Calculated properties

When bismuth incorporated on the gallium sublattice (Bi_Ga) in tetragonal GaAlSb2 (No. 115) (atomically ordered alloy, each species in equilibrium with its pure elemental phase) is calculated with hybrid DFT (HSE06) (remark: not checked against measurements), the formation energy with Fermi level in mid gap is 1.85 eV, the most stable charge with Fermi level in mid gap is 0.00 e, the formation energy with Fermi level at valence band top (charge +2) is 1.26 eV, the formation energy with Fermi level at valence band top (charge +1) is 1.36 eV and the formation energy with Fermi level at valence band top (charge 0) is 1.85 eV.
We ran rev-vdW-DF2 with HSE06 band edges on interstitial Ar in MgZnO2 (Pmc21) (an ordered alloy, with the pure elements as reservoirs) (remark: a lower state may be missing; not checked against measurements) and found that its formation energy with Fermi level in mid gap is 5.09 eV and its most stable charge with Fermi level in mid gap is 0.00 e.
We ran r2SCAN with HSE06 band edges on a palladium interstitial defect (Pd_i) in orthorhombic Ta3N5 (No. 63) (Δμi = 0 for all elements, relative to the elemental phases) (remark: a lower state may be missing; not checked against measurements) and found that its formation energy with Fermi level in mid gap is 0.92 eV and its most stable charge with Fermi level in mid gap is 2 e.
When a chromium interstitial defect (Cr_i) in cubic InAl3P4 (No. 215) (atomically ordered alloy, each species in equilibrium with its pure elemental phase) is calculated with rev-vdW-DF2 with HSE06 band edges (remark: a lower state may be missing; not checked against measurements), the formation energy with Fermi level in mid gap is 1.86 eV and the most stable charge with Fermi level in mid gap is 1 e.